We ran WC on Hf3Ta2WN6 (P3m1) and found that its DOS within ~0.4 eV of EF is 0.325 states/eV per atom.
In the lab, NpPd3 (cubic, Pm-3m) shows an ordered moment of 2 μB (for Np, sublattice magnetization, constant up to 45 K). We ran optPBE-vdW on NpPd₃ (P6₃/mmc) and found that its DOS within ~0.4 eV of EF is 2.090 states/eV per atom, its spin polarization around the Fermi energy is 92.67 % and its largest atomic spin magnetic moment is 3.453 Bohr magnetons.
We ran r2SCAN meta-GGA on Zr₁₂In₂SnBi (Fm-3) (remark: doubtful: the average over energy may be far from the value at the Fermi level itself, and can even change the other way) and found that its DOS within ~0.4 eV of EF is 1.161 states/eV per atom.
When Mo2Ta2S3Te5 (P3m1) (on the lattice of Mo2V2S3Te5) is calculated with r2SCAN meta-GGA, the DOS within ~0.4 eV of EF is 0.353 states/eV per atom, the spin polarization around the Fermi energy is -11.07 % and the largest atomic spin magnetic moment is 0.395 Bohr magnetons.
When NbBi₆O₁₂ (R-3) is calculated with HSE06 hybrid DFT, the DOS within ~0.4 eV of EF is 0.330 states/eV per atom.
When Cr₂BiTe₆ (P-31m) (↑↓↑↓ spin stacking of (11-20) planes) is calculated with DFT (PBEsol), the DOS within ~0.4 eV of EF is 0.576 states/eV per atom, the largest atomic spin magnetic moment is 2.647 Bohr magnetons and the energy referenced to the state obtained from a ferromagnetic (FM) initial guess is 64.22 meV per Cr atom.
We ran r2SCAN+SOC on V₁₀CuAu (C2/m) (shear strain of +3% between the [010] and [100] directions) and found that its DOS within ~0.4 eV of EF is 1.016 states/eV per atom.
When TaNb₆WC₄ (P3m1) (+0.5% (0001) biaxial strain) is calculated with HSE06 hybrid DFT, the DOS within ~0.4 eV of EF is 0.287 states/eV per atom, the E(ε) − E(0) is 1.181 meV atom⁻¹ and the mean in-plane stress (negative in compression) is 2.732 GPa.
When YCu₂As₂Te₂O₄ (I4/mmm) is calculated with SG4, the DOS within ~0.4 eV of EF is 0.183 states/eV per atom.
When PbSi5Ge6 (P3m1) is calculated with HISS+SOC, the DOS within ~0.4 eV of EF is 0.105 states/eV per atom.
When WMo4Si3 (I4/mcm) (+0.75% shear strain between [100] and [001]) is calculated with r2SCAN meta-GGA, the DOS within ~0.4 eV of EF is 0.616 states/eV per atom, the E(ε) − E(0) is 0.273 meV atom⁻¹ and the shear stress τ is 0.834 GPa.
When Co2PtTiGe (Amm2) (at 6 GPa) is calculated with DFT (PBEsol), the DOS within ~0.4 eV of EF is 0.847 states/eV per atom and the largest atomic spin magnetic moment is 1.037 Bohr magnetons.